the gas-phase dissociation NbCl5(NCMe) → NbCl5 + MeCN (NCMe: acetonitrile) was studied in ωB97M-V//ωB97X-D3(BJ) (remark: not checked against measurements), where its bond dissociation energy at 0 K equals 0.75 eV.
the gas-phase dissociation Ni(Me-amd)2 → Ni(Me-amd) + Me-amd (Me-amd: N,N'-dimethylacetamidinato) was studied in r2SCAN-D4//ωB97X-D3(BJ) (remark: not checked against measurements), where its bond dissociation energy at 0 K equals 3.85 eV.
the gas-phase dissociation PdH(hfac) → Pd(hfac) + H (hfac: hexafluoroacetylacetonato) was studied in ωB97M-V//ωB97X-D3(BJ) (remark: not checked against measurements), where its bond dissociation energy at 0 K equals 2.07 eV.
the gas-phase dissociation Ti(SiMe3)(OMe)3 → Ti(OMe)3 + SiMe3 was studied in B2GP-PLYP-D3(BJ)//ωB97X-D3(BJ) (remark: not checked against measurements), where its bond dissociation energy at 0 K equals 2.18 eV.